With DFT (r2SCAN), we obtain for Nb7B2 (Pmma) a volume of 15.1 Å³ per atom.

Calculations on LuScVFe₃ (P6₃mc) with DFT (r2SCAN) yield a G-modulus of 54 GPa and an E-modulus of 135 GPa.